Simulation summary

formula & space group & method & result & experiment \\
\hline
Al$_6$BeO$_{10}$ & P2$_1$/c & r2SCAN+D3 & lattice constant a 8.896 Å; cell parameter along the b axis 13.777 Å; unit-cell parameter c 9.524 Å; unit cell parameter beta 90.03 degrees & - \\
MnP-type CoP & - & OFR2 & lattice constant a 5.026 Å; cell parameter along the b axis 3.252 Å; unit-cell parameter c 5.499 Å & a = 5.6 Å (oP8, on the paper's own axes) \\